First-principles data

Cs2LiCeI6 (Fm-3m) by HSE -> max abs(m) in Ce atomic spheres 1.00 μB
CsInVCl6 (P312, No. 149) by HSE -> max abs(m) in V atomic spheres 2.49 μB